crystal, space group, system, theory, remark, result
dipolar dissociation (DD) channel e⁻ + TiCl3(NCO) → [NCO]⁻ + [TiCl3]⁺ + e⁻ (gas phase), -, -, B2GP-PLYP-D3(BJ)//ωB97X-D3(BJ), not checked against measurements, 0 K thermochemical limit for the reaction 9.47 eV
Be/Sn co-substituted wurtzite AlN with cation-site fractions of 12.5% Be and 12.5% Sn, -, "cell and ions relaxed to zero stress, single Al36Be6Sn6N48 SQS cell", r2SCAN, -, longitudinal sound velocity v33^D 9.65 km s⁻¹
"H2O2 on NH-terminated TiN(111), with 1 ML NH in the next-layer N sites", -, "adsorbed as the whole molecule, 1.08 per square nanometre", r2SCAN+rVV10, "an idealized termination; at best metastable, as a reacted form is lower in r2SCAN+rVV10", surface distortion energy 0.08 eV; E(adsorbate in adsorbed geometry) − E(relaxed free adsorbate) 0.01 eV; ΔE_int of the deformed adsorbate and slab -0.58 eV; change in nonlocal dispersion energy on adsorption -0.14 eV; ZPE change on adsorption 0.04 eV; highest-frequency harmonic mode of the adsorbate 3751 cm^-1
polar orthorhombic ZrO2 (space group 29) with cation-site Sm at 6.25% and compensating O vacancies on 1.56% of the O sublattice, -, "stress-free cell, one SQS of composition Zr30Sm2O63, uniform +P to -P reversal, polar ↔ spacer layers", r2SCAN+rVV10, -, average anion displacement relative to the cations 0.518 angstrom; average dynamical charge per anion along the switching path -1.97 e
gas-phase reaction AlCl2(NEtMe) → AlCl2(NHMe) + C2H4, -, -, ωB97M(2)//PBE0-D3(BJ), not checked against measurements, reaction enthalpy at 298 K 78.9 kJ/mol
a-InGaZnO (In:Ga:Zn = 4:1:1), -, "Zn atom (bonded to 5 O at 1.93 to 2.31 Å), undefected host, quenched structure no. 1", HSE06 on r2SCAN geometries, such values missed their lab check; a learned potential made the glass, ⁶⁷Zn NQCC (C_Q) -21.2 MHz
iron–cesium neutral-atom pair in isolation, -, "lowest electronic state found, unrestricted calculation", scalar-relativistic r2SCAN, -, mean-square total spin ⟨S²⟩ at a distance of 2.2 Å 3.90; mean-square total spin ⟨S²⟩ at a distance of 2.4 Å 3.91; mean-square total spin ⟨S²⟩ at a distance of 2.6 Å 3.95
"CoCp2 adsorbed on bare α-quartz SiO2(0001), closed by siloxane bridges", -, "adsorbed as the whole molecule, 0.70 per square nanometre", r2SCAN+rVV10, -, "shortest non-bonded adsorbate H to surface O distance 2.61 angstrom; largest Co-C bond length change, adsorbed minus free molecule 0.073 angstrom; largest Δd(C-C) on adsorption 0.037 angstrom"
"freestanding (111)-oriented Hf0.5Zr0.5O2 thin film 3 cation layers thick, cut from the ferroelectric orthorhombic Pca2_1 phase", -, "polar axis along c, alternating Hf and Zr planes, clean surfaces", r2SCAN+rVV10, not checked against measurements, mean bond length of oxygen with 2 cation neighbours on the negatively polarised face 1.99 angstrom; Bader charge averaged over O atoms bound to 2 cations on the face with negative polarization charge -1.25 e; mean bond length of oxygen with 3 cation neighbours on the negatively polarised face 2.15 angstrom; Bader charge averaged over O atoms bound to 3 cations on the face with negative polarization charge -1.34 e; mean bond length of oxygen with 4 cation neighbours on the negatively polarised face 2.20 angstrom; Bader charge averaged over O atoms bound to 4 cations on the face with negative polarization charge -1.34 e
AlN (aluminum nitride), P63mc, "Al monovacancy at a mixed-type threading dislocation (b = a + c), Burgers vector b = 1/3⟨11-23⟩, ξ ∥ [0001], glide plane (1-100), most stable core structure found, defect spacing of 10.0 Å along the dislocation line", r2SCAN, "this method missed its lab check in Si; the core shifts or is rebuilt, so it depends on the defects' spacing; may not be converged with the cell's size", "segregation energy from the bulk (charge state -2) to the dislocation core (charge state -1), Fermi level at mid-gap, sign chosen so that positive means attraction 5.62 eV; defect–dislocation binding energy for q = +1, positive for attraction 6.97 eV; defect–dislocation binding energy for q = 0, positive for attraction 6.07 eV; defect–dislocation binding energy for q = -1, positive for attraction 6.18 eV; defect–dislocation binding energy for q = -2, positive for attraction 4.88 eV; defect–dislocation binding energy for q = -3, positive for attraction 4.53 eV"
clean (0001) surface of ruthenium, -, "N atom (in C6H18N3Si; bonded to 2 C and Si, and to Ru of the surface; one of 2 alike) of reacted SiH(NMe2)3 (split into C6H18N3Si (on Ru) and H (on Ru)), at a coverage of 0.99/nm²", RPBE ΔSCF on r2SCAN+rVV10 geometries, not checked against measurements; other products may be lower, "shift in nitrogen 1s binding energy from that of nitrogen bonded to 2 C and Si in tris(dimethylamino)silane vapour, on adding the work function of the surface without the adsorbate 0.22 eV"
zinc-blende SiGe, F-43m, "interstitial He, an ordered alloy, in the lowest form on its migration path", HSE06, a rival form or path lies close; not checked against measurements, "triply degenerate eigenvalue of the elastic dipole tensor (q = 0, > 0 for dilatation of the crystal) 2.2 eV"
polar orthorhombic ZrO2 (space group 29) with cation-site Er at 6.25% and compensating O vacancies on 1.56% of the O sublattice, -, "cell and ions relaxed to zero stress, single Zr30Er2O63 SQS cell", r2SCAN, not checked against measurements, mean high-frequency relative permittivity 4.95
TiAlN2, I41/amd, "manganese-on-nitrogen substitution (Mn_{N}), ordered phase of the alloy", r2SCAN, -, QTAIM atomic charge q(Mn) -1.51 e; Mn magnetic moment 0.0 μB; relaxation volume 12.4 Å3; minimum Mn-Ti distance 2.00 angstrom; minimum Mn-Al distance 2.13 angstrom; minimum Mn-N distance 2.15 angstrom
"2×1-reconstructed Si(001), otherwise H-terminated", -, "reaction Cl* + H* → HCl(g) (recombinative desorption) at the two atoms of one dimer (Si-Cl and Sn-H), 2.36 nm² slab cell", HSE06-D3(BJ)//r2SCAN+rVV10 with a CCSD(T) cluster correction, not checked against measurements, "reaction energy with products at infinite separation 2.27 eV; ΔEr to the adsorbed product state, prior to desorption 2.00 eV; energy of desorption of the gaseous product 0.27 eV"
"aqueous conversion of [MoO2(C2H2O3)(OH)(H2O)]⁻ (distorted octahedral, singlet, ligand bound by 1 alcohol O and 1 carboxyl O) to [MoO2(C2H2O3)(OH)]⁻ (square pyramidal, singlet, ligand bound by 1 alcohol O and 1 carboxyl O)", -, "balanced by liquid water; ligand, in any protonation state: glycolate", PBE0-D3(BJ)/SMD//B3LYP-D4 with no outer waters, not checked against measurements, ΔG° at 25 °C -12.2 kJ/mol
In/Y co-substituted wurtzite AlN with cation-site fractions of 16.7% In and 16.7% Y, -, "cell and ions relaxed to zero stress, single Al32In8Y8N48 SQS cell", PBEsol, the same calculation in r2SCAN+rVV10 missed its lab check, in-plane optical dielectric constant (perpendicular to c) 5.58; electronic dielectric constant along [0001] 5.78
4-atom aluminum cluster supported on hydroxylated α-Al2O3(0001) bearing 15.3 bridging OH per square nanometre, -, most stable flat-lying geometry, r2SCAN+rVV10, the flat form isn't level, smallest Al-Al separation within the cluster 2.59 angstrom; shortest distance to a surface O atom 2.10 angstrom; total Bader charge of the cluster 0.45 e; net spin magnetization of the cluster by Hirshfeld partitioning 0.0 μB; cluster adhesion energy referenced to the unrelaxed gas-phase cluster in its supported shape (positive means bound) 1.86 eV
a-WO3 with 4.1 OH/nm² (W native oxide model), -, "HfCl4 adsorbed on a full inhibitor layer of acetic acid (bound by AcOH + OH* → C2H3O2* + H2O; 3.4 per nm²), less one molecule per cell,, lateral cell area: 1.46 nm²", transition-state theory on optB88-vdW//r2SCAN+rVV10, not checked against measurements; a structure isn't fully relaxed; one patch of a glass that a learned potential made; with estimated vibrations, molecular desorption activation energy from the local Arrhenius slope at 250 °C 1.34 eV; common logarithm of k_des in s⁻¹ for the molecularly adsorbed species leaving intact at 150 °C 1.1; common logarithm of k_des in s⁻¹ for the molecularly adsorbed species leaving intact at 250 °C 4.1; common logarithm of k_des in s⁻¹ for the molecularly adsorbed species leaving intact at 350 °C 6.2
Be (beryllium), P63/mmc, "(11-20) facet, 15.8 Å thick slab, stepped cleavage, 3.57 × 7.84 Å surface cell, Be atom 0.93 Å below the topmost atom", r2SCAN, -, d_min(Be-Be) 2.147 angstrom
gas-phase dissociative ionization e⁻ + Ni(MeCp)(allyl) → Ni(MeCp)⁺ + allyl + 2 e⁻, -, -, r2SCAN-D4//ωB97X-D3(BJ), not checked against measurements; the double hybrid and the other functionals disagree; a ground state's spin is unsure, 0 K thermochemical limit for the reaction 9.94 eV
Os (osmium), P63/mmc, "unsupported (10-10) film with a thickness of 0.47 nm, made, thickness 4 atomic layers, two Os-terminated surfaces, each cut 0.79 Å above the underlying layer, T = 300 K, I ∥ [1-210]", r2SCAN, not checked against measurements, ballistic Landauer conductance per unit width at μ − EF = -0.2 eV 8.42 G₀/nm; ballistic Landauer conductance per unit width at μ − EF = -0.1 eV 8.37 G₀/nm; ballistic Landauer conductance per unit width at μ − EF = +0.1 eV 9.12 G₀/nm; ballistic Landauer conductance per unit width at μ − EF = +0.2 eV 8.65 G₀/nm
bare amorphous HfO2, -, "etch step *Hf + *OH + HBr(g) → *Hf-Br + H2O(g) (HBr turning OH into H2O; once the site has reacted with 1 HBr), 1.19 nm² cell", rev-vdW-DF2//r2SCAN+rVV10, not checked against measurements; a better way to the gas may need less; one patch of a glass that a learned potential made, ΔE_des of the gaseous product 0.73 eV
amorphous InGaZnO4 with a low mass density of 5.53 g cm⁻³, -, "O atom (bonded to 3 Ga; 2.99 Å from the defect) at interstitial H (charge -1; as H on metal; nearest metals Zn at 1.6 Å, Ga at 2.0 Å, Zn at 3.0 Å, Zn at 3.1 Å and In at 3.2 Å)", r2SCAN, "not checked against measurements; a learned potential made the glass; usually not the lowest form at this charge; without the cell's charged background, about 0.2 eV higher per unit of positive charge; with the core hole its sign may differ", initial-state O 1s binding energy relative to the average for oxygen in the defect-free film -0.04 eV; initial-state O 1s core-level binding energy shift relative to the same atom in the defect-free structure -0.19 eV